{"compound": "amorphous mixed oxide of indium, gallium and zinc in the atomic proportions 1:3:6", "system": "metal with a share of the trapped electrons at interstitial H (charge -1; with two electrons trapped on metals)", "method": "HSE06 on r2SCAN geometries", "remark": "such values missed their lab check; a learned potential made the glass; some sites may ionize in a larger cell; some sites include a lasting rearrangement of the glass; most sites are probably less stable than at charge +1", "absolute ⁶⁷Zn C_Q (mean of 10 sites where that metal is Zn) [MHz]": 22.0, "lower end of the range of ⁶⁷Zn C_Q magnitudes across 10 sites occupied by zinc [MHz]": 12.8, "⁶⁷Zn C_Q magnitude (max of 10 Zn sites) [MHz]": 42.4, "⁶⁷Zn C_Q magnitude std. dev. (1σ, 10 Zn sites) [MHz]": 9.1}
{"compound": "reaction CH₃C(O)CC(CH₂)O* + O* → CH₃C(O)CC(CH)O* + OH* on the Mo(110) surface", "method": "r2SCAN+rVV10//rev-vdW-DF2", "remark": "not checked against measurements", "reaction energy relative to isolated adsorbed species, without coadsorbate interactions [eV]": 0.80}
{"compound": "ZrO₂:Ba (9.38 cat%) in the monoclinic P21/c phase with compensating V_O on 4.69% of sites", "system": "stress-free, one quasi-random Zr29Ba3O61 cell", "method": "DFT-PBEsol", "remark": "not checked against measurements", "smallest pseudocubic lattice constant [angstrom]": 5.155, "middle pseudocubic lattice parameter [angstrom]": 5.282, "longest pseudocubic lattice constant [angstrom]": 5.337}
{"compound": "elementary step CH₃C(O)N* + * → CH₂C(O)N* + H* on Cu(111)", "method": "RPBE//rev-vdW-DF2", "remark": "not checked against measurements", "reaction energy relative to isolated adsorbed species, without coadsorbate interactions [eV]": 1.62}